Computed values

compound  symmetry  system  functional  result
IrNb9Se20  P-1  -  r2SCAN+rVV10  sliding energy barrier 2.53 meV Å⁻²; interlayer sliding barrier (at the harder gap if there are two) 2.53 meV Å⁻²
Y₃ReC₃ (yttrium rhenium carbide)  Cmcm, orthorhombic  (001) surface  r2SCAN+rVV10  E_surf 1.44 J m-2
LiIn₅O₈ (lithium indium oxide)  F4̄3m, cubic  -  r2SCAN+rVV10  mean atomic volume 13.0 A^3/atom
Zn3Mo2O9  P21/m  interstitial S  r2SCAN, against HSE06's band edges  defect donor level below the conduction band edge 2.94 eV; acceptor transition level relative to the valence band maximum 2.93 eV; depth ΔE of the deepest defect level from the closer of E_c and E_v 1.56 eV
Ca-Pd-Al compound Ca₂Pd₃Al  R3̄m, rhombohedral  neutral Ca monovacancy  r2SCAN  vacancy-induced change in total magnetic moment 0.00 μB
LiSnCl₃ (lithium tin chloride)  R3̄, rhombohedral  -  r2SCAN+rVV10  shear modulus 3 GPa; elastic modulus (E) 9 GPa
ordered CuGaTe₀.₅S₁.₅  C2, monoclinic  -  an optimally tuned hybrid (PBE-based, with a spin-orbit correction)  calculated lowest direct band gap minus fundamental band gap from the optimally tuned hybrid 0.00 eV
ordered Ta₀.₈₇₅Nb₀.₁₂₅(116) surface  I4/mmm, tetragonal  -  r2SCAN  work function 4.37 eV